Computed values

Calculations on orthorhombic ZrHfN(1 0 0) in Pmn2_1 (8.2 Å film) with PET-OMAD-S (machine-learned potential) yield a surface energy per unit area of 2.2 J m⁻².
With PBEsol, we obtain for rhombohedral ZrSrO2(11-20) in R3m (7.3 Å film) an E_vac − E_CBM of 2.5 eV.
With HSE06@PBE, we obtain for monoclinic AlGaInP3(0 1 0) in Cm (7.9 Å film) an E_vac − E_CBM of 3.8 eV.
With MACE-MPA-0 (machine-learned potential), we obtain for tetragonal ordered Sn0.5Ge0.5O2(1 1 0) in I4_1md (7.0 Å film) a surface energy per unit area of 0.9 J m⁻².
Calculations on wurtzite aluminium nitride(10-10) in P6_3mc (16.3 Å film) with BLYP yield a calculated min. direct gap of 3.038 eV. Experiment gives bulk AlN (wurtzite, P63mc) a band gap of 6.3 eV (298 K).
Calculations on the (110) surface of Zr5CN4 in I4/mmm (4.6 Å film) with LDA (remark: doubtful: it includes the strain energy of another functional's geometry) yield a surface energy per unit area of 2.0 J m⁻².
With rev-vdW-DF2, we obtain for the point defect Hg_Na (site 2 of 2) in monoclinic ordered NaTa0.5Nb0.5O3 in C2 (16.7% Hg) a net magnetic moment of the simulation cell (spin only) of 1 Bohr magnetons and a largest local magnetic moment (spin contribution) of 0.370 Bohr magnetons.
With PBE, we obtain for monoclinic ordered Cd0.6Hg0.2Zn0.2Te(0 1 0) in Cm (9.1 Å film) (remark: doubtful: it includes the strain energy of another functional's geometry) a surface energy per unit area of 0.2 J m⁻².
With PET-OMat-S (machine-learned potential), we obtain for rhombohedral Zr2Hf2CN3(11-20) in R3m (4.8 Å film) a surface energy per unit area of 2.8 J m⁻².
Calculations on WC-type tantalum(IV) carbide(11-20) (7.6 Å film) with PBE (remark: doubtful) yield a D(E) averaged from about 0.2 eV below to about 0.2 eV above EF of 0.365 states/eV per atom.
Calculations on B2 FeCo(1 1 0) (9.9 Å film) with PBEsol yield a net magnetic moment μ of 2.2 μ_B/atom.
With PBEsol, we obtain for the neutral point defect Cu_i in monoclinic ordered Ge0.2Si0.8 in Cm (30-atom cell, Si-rich) (remark: doubtful: it includes the strain energy of another functional's geometry) a formation enthalpy of 1.3 eV.
Calculations on SiGe3 in P-4m2 with PBEsol yield a max. Γ phonon freq. (computed cell) of 390.4 cm^-1.
With PBE, we obtain for monoclinic ordered Hg0.125Zn0.875Se0.875S0.125 in Pm a mean separation ⟨d⟩ between sulfur and its 4 closest neighbors of 2.406 Å and a mean separation ⟨d⟩ between selenium and its 4 closest neighbors of 2.513 Å.
With SevenNet-l3i5 (machine-learned potential), we obtain for Mg3Ni20B6 in Fm-3m an E_form of -0.3 eV/atom.
Calculations on orthorhombic ordered In0.6Al0.4As0.4Sb0.6(1 0 0) in Imm2 (6.7 Å film) with r2SCAN yield an E_vac − E_CBM of 4.6 eV.